First-principles data

Formula; Space group; System; Theory; Remark; Result
intermetallic VNi5 (100) surface; Cmmm; 3.5-Å-thick slab; DFT-HSE06; -; mean density of states in a window of roughly ±0.2 eV centred on E_F 0.860 states/eV per atom
IST (In3SbTe2); Immm; -; DFT (LDA); -; mean density of states in a window of roughly ±0.2 eV centred on E_F 0.308 states/eV per atom
intermetallic Ca3Zn2Ga (110) surface; P4/mmm; 7.6-Å-thick slab; DFT-r2SCAN; doubtful; mean density of states in a window of roughly ±0.2 eV centred on E_F 0.793 states/eV per atom
WHg2TlF6 (tungsten mercury thallium fluoride); Immm; (001) face, 9.7-Å-thick slab; r2SCAN+SOC; -; mean density of states in a window of roughly ±0.2 eV centred on E_F 1.079 states/eV per atom
intermetallic Au3In5Sn (100) surface; Imm2; 9.2-Å-thick slab; DFT-PBEsol; doubtful; mean density of states in a window of roughly ±0.2 eV centred on E_F 0.422 states/eV per atom
intermetallic Cr2Rh3Pt4; C2/m; -; r2SCAN+rVV10; "not the ground state; doubtful"; "mean density of states in a window of roughly ±0.2 eV centred on E_F 0.985 states/eV per atom; spin polarization P close to the Fermi level 34.64 %; largest local spin magnetic moment μ_spin 3.064 μ_B"
intermetallic Zr3Pd2Al; P4/mmm; -; v2-sregTM; -; mean density of states in a window of roughly ±0.2 eV centred on E_F 0.844 states/eV per atom
intermetallic Sc3Ru2Al (101) surface; P4/mmm; 9.2-Å-thick slab; DFT-PBEsol; -; mean density of states in a window of roughly ±0.2 eV centred on E_F 0.772 states/eV per atom
Sc4FeGa; C2/c; (010) surface, 11.5 Å film; DFT (LDA); -; mean density of states in a window of roughly ±0.2 eV centred on E_F 1.006 states/eV per atom
intermetallic YAuBi2 (101) surface; P4/nmm; 8.3-Å-thick slab; DFT-r2SCAN; -; mean density of states in a window of roughly ±0.2 eV centred on E_F 0.444 states/eV per atom
intermetallic Y2Pt2In (100) surface; P4/mbm; 3.8-Å-thick slab; DFT-PBEsol; doubtful; mean density of states in a window of roughly ±0.2 eV centred on E_F 0.922 states/eV per atom
Ti3MoCo2; P4/mmm; (101) surface, 8.6 Å film; DFT-PBEsol; -; mean density of states in a window of roughly ±0.2 eV centred on E_F 1.106 states/eV per atom
face-centered cubic platinum (311) surface; -; 4.7-Å-thick slab; HSE12s; -; mean density of states in a window of roughly ±0.2 eV centred on E_F 0.799 states/eV per atom
intermetallic VWRu (100) surface; P4/nmm; 6.1-Å-thick slab; MGGAC; -; mean density of states in a window of roughly ±0.2 eV centred on E_F 1.032 states/eV per atom
CoRuP2 (cobalt ruthenium phosphide); P21/m; (001) face, 11.5-Å-thick slab; optPBE-vdW; doubtful; mean density of states in a window of roughly ±0.2 eV centred on E_F 0.515 states/eV per atom
PdNiSn; P21/m; -; SG4; -; mean density of states in a window of roughly ±0.2 eV centred on E_F 0.400 states/eV per atom
MoCrC; P3m1; (11-20) surface, 5.9 Å film; DFT-PBEsol; -; "mean density of states in a window of roughly ±0.2 eV centred on E_F 1.000 states/eV per atom; spin polarization P close to the Fermi level 5.86 %; largest local spin magnetic moment μ_spin 0.830 μ_B"
ZrTa2; P63/mmc; (10-10) surface, 4.8 Å film; DFT (LDA); -; mean density of states in a window of roughly ±0.2 eV centred on E_F 1.413 states/eV per atom
tungsten diarsenide (WAs2); Cmc21; (010) face, 11.7-Å-thick slab; DFT (LDA); -; mean density of states in a window of roughly ±0.2 eV centred on E_F 0.451 states/eV per atom
rutile vanadium dioxide; -; -; r2SCAN-L; -; "mean density of states in a window of roughly ±0.2 eV centred on E_F 0.495 states/eV per atom; spin polarization P close to the Fermi level 99.95 %; largest local spin magnetic moment μ_spin 1.077 μ_B"
intermetallic Ni3Cu4 (100) surface; C2/m; 10.8-Å-thick slab; r2SCAN+rVV10; -; "mean density of states in a window of roughly ±0.2 eV centred on E_F 0.744 states/eV per atom; spin polarization P close to the Fermi level -50.34 %; largest local spin magnetic moment μ_spin 0.809 μ_B"
Sn2Se3; P-3m1; sheet, 2 layers; MS0; -; mean density of states in a window of roughly ±0.2 eV centred on E_F 0.347 states/eV per atom
Ti2Ge (titanium germanide); I4/mmm; -; r2SCAN+SOC; -; mean density of states in a window of roughly ±0.2 eV centred on E_F 0.942 states/eV per atom
RuNiSi; -; (001) film, about 10 Å thick (on the ordered crystal's own axes); HISS; -; mean density of states in a window of roughly ±0.2 eV centred on E_F 0.403 states/eV per atom
intermetallic Ta2MoGa; P4/mmm; -; LDA (VWN); -; "mean density of states in a window of roughly ±0.2 eV centred on E_F 0.641 states/eV per atom; ⟨v_F⟩ 3.734 10⁵ m/s"
intermetallic Ru2PtAl3 (101) surface; P4/mmm; 8.6-Å-thick slab; DFT-PBEsol; -; mean density of states in a window of roughly ±0.2 eV centred on E_F 0.593 states/eV per atom
intermetallic Pt2Cu (001) surface; Cmcm; 5.8-Å-thick slab; DFT-PBEsol; -; mean density of states in a window of roughly ±0.2 eV centred on E_F 1.257 states/eV per atom
CoPt2Pd; R-3m; -; WC; -; "mean density of states in a window of roughly ±0.2 eV centred on E_F 1.061 states/eV per atom; ⟨v_F⟩ 4.004 10⁵ m/s; spin polarization P close to the Fermi level -33.55 %; largest local spin magnetic moment μ_spin 1.975 μ_B"
intermetallic CeRuSn (001) surface; C2/m; 9.6-Å-thick slab; r2SCAN+SOC; doubtful: the average over energy may be far from the value at the Fermi level itself, and can even change the other way; mean density of states in a window of roughly ±0.2 eV centred on E_F 0.853 states/eV per atom
CaCuP2 (calcium copper phosphide); -; (100) slab, roughly 10 angstroms thick, using the ordered phase's crystallographic axes; DFT-r2SCAN; doubtful; mean density of states in a window of roughly ±0.2 eV centred on E_F 0.328 states/eV per atom
intermetallic LaPdAuIn (11-20) surface; R3m; 9.4-Å-thick slab; MS1; -; mean density of states in a window of roughly ±0.2 eV centred on E_F 0.573 states/eV per atom
YbAuSb (ytterbium gold antimonide); P63mc; (10-10) face, 8.1-Å-thick slab; DFT-PBEsol; doubtful: the average over energy may be far from the value at the Fermi level itself, and can even change the other way; mean density of states in a window of roughly ±0.2 eV centred on E_F 3.684 states/eV per atom